Calculated properties

| compound | symmetry | system | functional | remark | result |
|---|---|---|---|---|---|
| WBi2O6(131) | #41 | - | r²SCAN | may be polar | surface energy γ 1.08 J/m² |
| ordered AcGa0.5Al0.5O3 | #11 | - | r²SCAN | - | average volume per atom 13.9 Å^3/atom |
| Li3SiS(0001) | #166 | - | r²SCAN | - | surface energy γ 0.38 J/m² |
| Ga3CuNi2Y6Lu6Ge6 | #11 | - | GGA-PBEsol | - | bulk modulus B0 84 GPa |
| ordered AgAlTe0.5S1.5 | #5 | neutral vacancy on the S sublattice, S-rich | HSE | - | formation energy 3.03 eV |
| Zn3BaO4 | #121 | - | r²SCAN+rVV10 | - | average volume per atom 13.6 Å^3/atom |
| Tm6Ni12Zn4C | Im-3m | no spin | r²SCAN | 4f levels left out | calculated band gap Eg 0.00 eV |
| Pt2SnO6 | P-31m | - | r²SCAN+rVV10 | - | bulk modulus B0 85 GPa |
| SnHfO4 | #65 | - | r²SCAN | - | ΔE vs. competing phases 26 meV/atom |
| Ba2H7B | #156 | - | r²SCAN+rVV10 | - | bulk modulus B0 34 GPa |
| Cu2S(10-11) | #163 | - | r²SCAN | perhaps lowered by a distortion | surface energy γ 0.07 J/m² |
| Ti15HgCa16O48 | #2 | - | r²SCANh | - | ΔHf -3.31 eV per atom |
| Pd14GdNaS16(001) | #5 | - | r²SCAN | - | surface energy γ 0.84 J/m² |
| Sb8Te9 | #166 | - | r²SCAN+rVV10 | - | net spin moment 0.00 Bohr magnetons per atom |
| Hf2MnAl3 | R-3m | - | r²SCAN | - | bulk modulus B0 121 GPa |
| GaSCl | P-3m1 | - | HSE | - | calculated direct band gap 3.62 eV |